Within DFT-r2SCAN, Zn3GaB6PO12 (R3m, No. 160) (remark: signs depend on the cell's orientation) is found to have a piezoelectric strain coefficient (d15) of 0.9 pC/N, a piezoelectric strain coefficient (d22) of -0.6 pC/N, a piezoelectric strain coefficient (d31) of 0.3 pC/N and a piezoelectric strain coefficient (d33) of -0.3 pC/N.
NaSm3SiS7 (P63, No. 173) was studied in DFT-r2SCAN (remark: signs depend on the cell's orientation), where its piezoelectric strain coefficient (d14) equals -2.9 pC/N, its piezoelectric strain coefficient (d15) equals -5.4 pC/N, its piezoelectric strain coefficient (d31) equals -9.5 pC/N and its piezoelectric strain coefficient (d33) equals 20.3 pC/N.
NiMnTeO6 (P42nm) was studied in r²SCAN+U and HSE06 (remark: signs depend on the cell's orientation), where its piezoelectric strain coefficient (d15) equals 0.5 pC/N, its piezoelectric strain coefficient (d31) equals -0.4 pC/N and its piezoelectric strain coefficient (d33) equals 0.6 pC/N.
Within DFT-r2SCAN, CdGa4As4Se (R3m) (remark: signs depend on the cell's orientation) is found to have a piezoelectric strain coefficient (d15) of 1.1 pC/N, a piezoelectric strain coefficient (d22) of 1.3 pC/N, a piezoelectric strain coefficient (d31) of 0.5 pC/N and a piezoelectric strain coefficient (d33) of -1.3 pC/N.
Ca11Mn2N10 (Cm, No. 8) was studied in r²SCAN and HSE06 (remark: signs depend on the cell's orientation), where its piezoelectric strain coefficient (d11) equals 5.2 pC/N, its piezoelectric strain coefficient (d12) equals 5.6 pC/N, its piezoelectric strain coefficient (d13) equals -2.1 pC/N, its piezoelectric strain coefficient (d15) equals 11.1 pC/N, its piezoelectric strain coefficient (d24) equals 66.3 pC/N and its piezoelectric strain coefficient (d26) equals 50.8 pC/N.
Within DFT-r2SCAN, BaSrMo2O8 (I-4m2, No. 119) (remark: signs depend on the cell's orientation) is found to have a piezoelectric strain coefficient (d15) of 3.3 pC/N and a piezoelectric strain coefficient (d31) of 0.1 pC/N.
Within DFT-r2SCAN, beta-LaSc3(BO3)4 (R32, No. 155) (remark: signs depend on the cell's orientation) is found to have a piezoelectric strain coefficient (d11) of -15.5 pC/N and a piezoelectric strain coefficient (d14) of 33.2 pC/N.
Within DFT-r2SCAN, Y4O4S3 (Amm2) (remark: signs depend on the cell's orientation) is found to have a piezoelectric strain coefficient (d15) of 12.9 pC/N, a piezoelectric strain coefficient (d24) of -6.4 pC/N, a piezoelectric strain coefficient (d31) of 0.1 pC/N, a piezoelectric strain coefficient (d32) of -0.4 pC/N and a piezoelectric strain coefficient (d33) of 0.0 pC/N.
Within DFT-r2SCAN, BaGeO3 (P-62m, No. 189) (remark: signs depend on the cell's orientation) is found to have a piezoelectric strain coefficient (d11) of 2.0 pC/N.
NiAlW2O8 (P1) was studied in r²SCAN+U and HSE06 (remark: signs depend on the cell's orientation), where its piezoelectric strain coefficient (d31) equals 0.4 pC/N, its piezoelectric strain coefficient (d32) equals 0.7 pC/N, its piezoelectric strain coefficient (d33) equals 0.2 pC/N, its piezoelectric strain coefficient (d34) equals -8.7 pC/N, its piezoelectric strain coefficient (d35) equals -0.3 pC/N and its piezoelectric strain coefficient (d36) equals -0.7 pC/N.
ordered Mg0.5Cd0.5O (Cm, No. 8) was studied in DFT-r2SCAN (remark: signs depend on the cell's orientation), where its piezoelectric strain coefficient (d31) equals -3.0 pC/N, its piezoelectric strain coefficient (d32) equals 6.2 pC/N, its piezoelectric strain coefficient (d33) equals -2.4 pC/N and its piezoelectric strain coefficient (d35) equals 10.1 pC/N.
Within DFT-r2SCAN, CaSiN2 (I-42d, No. 122) (remark: signs depend on the cell's orientation) is found to have a piezoelectric strain coefficient (d14) of 4.1 pC/N and a piezoelectric strain coefficient (d36) of 51.0 pC/N.
BaTi2O5 (C2, No. 5) was studied in DFT-r2SCAN (remark: signs depend on the cell's orientation), where its piezoelectric strain coefficient (d34) equals -5.8 pC/N and its piezoelectric strain coefficient (d36) equals 0.1 pC/N.
Within r²SCAN+rVV10 and r²SCAN, BaS3 (P21212, No. 18) (remark: signs depend on the cell's orientation) is found to have a piezoelectric strain coefficient (d14) of 3.7 pC/N, a piezoelectric strain coefficient (d25) of 2.7 pC/N and a piezoelectric strain coefficient (d36) of 0.3 pC/N.
CdBeSe2 (Pmn21, No. 31) was studied in DFT-r2SCAN (remark: signs depend on the cell's orientation), where its piezoelectric strain coefficient (d15) equals 0.4 pC/N, its piezoelectric strain coefficient (d24) equals 3.3 pC/N, its piezoelectric strain coefficient (d31) equals 0.2 pC/N, its piezoelectric strain coefficient (d32) equals 0.6 pC/N and its piezoelectric strain coefficient (d33) equals -1.7 pC/N.
Within DFT-r2SCAN, orthorhombic LiInS2 (remark: signs depend on the cell's orientation) is found to have a piezoelectric strain coefficient (d15) of -11.7 pC/N, a piezoelectric strain coefficient (d24) of -8.2 pC/N, a piezoelectric strain coefficient (d31) of -2.9 pC/N, a piezoelectric strain coefficient (d32) of -5.3 pC/N and a piezoelectric strain coefficient (d33) of 7.8 pC/N.
CaSnTeO6 (P312) was studied in DFT-r2SCAN (remark: signs depend on the cell's orientation), where its piezoelectric strain coefficient (d14) equals -1.1 pC/N and its piezoelectric strain coefficient (d22) equals 1.2 pC/N.
MgMnO(PO4) (Cc) was studied in r²SCAN+U and HSE06 (remark: signs depend on the cell's orientation), where its piezoelectric strain coefficient (d11) equals -4.5 pC/N, its piezoelectric strain coefficient (d12) equals 0.5 pC/N, its piezoelectric strain coefficient (d13) equals 1.5 pC/N, its piezoelectric strain coefficient (d15) equals 0.8 pC/N, its piezoelectric strain coefficient (d24) equals -4.8 pC/N and its piezoelectric strain coefficient (d26) equals 1.0 pC/N.
Within r²SCAN+U, Mg2Mo3O8 (P63mc, No. 186) (remark: signs depend on the cell's orientation) is found to have a piezoelectric strain coefficient (d15) of 6.5 pC/N, a piezoelectric strain coefficient (d31) of 0.4 pC/N and a piezoelectric strain coefficient (d33) of -0.4 pC/N.
Within r²SCAN+rVV10 and r²SCAN, BaAl4Se7 (Pc, No. 7) (remark: signs depend on the cell's orientation) is found to have a piezoelectric strain coefficient (d11) of -7.9 pC/N, a piezoelectric strain coefficient (d12) of 2.6 pC/N, a piezoelectric strain coefficient (d13) of 4.8 pC/N, a piezoelectric strain coefficient (d15) of -0.2 pC/N, a piezoelectric strain coefficient (d24) of -8.9 pC/N and a piezoelectric strain coefficient (d26) of -2.6 pC/N.
TiGeTe4 (Cmc21) was studied in r²SCAN+rVV10 and r²SCAN (remark: signs depend on the cell's orientation), where its piezoelectric strain coefficient (d15) equals 8.3 pC/N, its piezoelectric strain coefficient (d24) equals 13.4 pC/N, its piezoelectric strain coefficient (d31) equals -1.9 pC/N, its piezoelectric strain coefficient (d32) equals 8.2 pC/N and its piezoelectric strain coefficient (d33) equals 0.9 pC/N.
Within r²SCAN+rVV10 and r²SCAN, ordered CdSe0.5S0.5 (I-42d, No. 122) (remark: signs depend on the cell's orientation) is found to have a piezoelectric strain coefficient (d14) of -12.0 pC/N and a piezoelectric strain coefficient (d36) of -11.8 pC/N.
Within r²SCAN+rVV10 and r²SCAN, Cu2InGaTe2Se2 (C2, No. 5) (remark: signs depend on the cell's orientation) is found to have a piezoelectric strain coefficient (d34) of -0.3 pC/N and a piezoelectric strain coefficient (d36) of 0.4 pC/N.
Within DFT-r2SCAN, Pr3Sb5O12 (I-43m, No. 217) (remark: signs depend on the cell's orientation) is found to have a piezoelectric strain coefficient (d14) of 6.8 pC/N.